Calculated properties

crystal & symmetry & method & result \\
\hline
zinc blende ScN & F$\bar{4}$3m, cubic & DFT (PBEsol) & G$_H$ 44.08 GPa; Hill Young's modulus E$_H$ 120.4 GPa; C$_{11}$ 178.6 GPa; C$_{12}$ 134.8 GPa; C$_{44}$ 70.19 GPa \\
ordered Sc$_{0.25}$Al$_{0.25}$Ga$_{0.5}$N & R3m, rhombohedral & MACE-MPA-0 (machine-learned potential) & G$_H$ 116.6 GPa; Hill Young's modulus E$_H$ 296.8 GPa; C$_{11}$ 422.9 GPa; C$_{12}$ 139.5 GPa; C$_{13}$ 96.08 GPa; C$_{33}$ 449.9 GPa \\
L12 Pb$_3$La & Pm$\bar{3}$m, cubic & DFT (PBE) & G$_H$ 20.75 GPa; Hill Young's modulus E$_H$ 54.34 GPa; C$_{11}$ 66.57 GPa; C$_{12}$ 37.86 GPa; C$_{44}$ 26.57 GPa; ν$_{VRH}$ 0.309 \\
ordered Hf$_{0.75}$Ti$_{0.25}$N & Pm$\bar{3}$m, cubic & PET-OMat-S (machine-learned potential) & G$_H$ 144.4 GPa; Hill Young's modulus E$_H$ 365.6 GPa; C$_{11}$ 530.6 GPa; C$_{12}$ 125.6 GPa; C$_{44}$ 114.8 GPa; ν$_{VRH}$ 0.266 \\
ordered In$_{0.8}$Al$_{0.2}$P & R3m, rhombohedral & SevenNet-l3i5 (machine-learned potential) & G$_H$ 37.29 GPa; Hill Young's modulus E$_H$ 93.52 GPa; C$_{11}$ 117.2 GPa; C$_{12}$ 37.39 GPa; C$_{13}$ 35.15 GPa; C$_{33}$ 120.5 GPa \\
NbZrBa$_2$O$_6$ & P4/mmm, tetragonal & MACE-MPA-0 (machine-learned potential) & G$_H$ 76.98 GPa; Hill Young's modulus E$_H$ 197.5 GPa; ν$_{VRH}$ 0.283; polycrystalline longitudinal sound velocity 6.403 km s⁻¹; transverse elastic wave velocity in the polycrystal 3.525 km s⁻¹; θ$_D$ from elastic constants 475.7 K \\
ordered AlP$_{0.25}$As$_{0.25}$Sb$_{0.5}$ & Pm, monoclinic & PET-OMat-S (machine-learned potential) & G$_H$ 35.16 GPa; Hill Young's modulus E$_H$ 88.05 GPa; ν$_{VRH}$ 0.252; empirically predicted hardness H$_V$ 5.309 GPa; polycrystalline longitudinal sound velocity 5.376 km s⁻¹; transverse elastic wave velocity in the polycrystal 3.094 km s⁻¹ \\
Hf2AlC MAX phase & P63/mmc & MACE-MPA-0 (machine-learned potential) & G$_H$ 94.75 GPa; Hill Young's modulus E$_H$ 233.8 GPa; C$_{11}$ 267.2 GPa; C$_{12}$ 81.01 GPa; C$_{13}$ 86.74 GPa; C$_{33}$ 275.3 GPa \\